Simulation summary

r²SCAN predicts that the (010) facet of La2RhCu2 in Cmcm, orthorhombic has a surface energy per unit area of 0.71 J m⁻².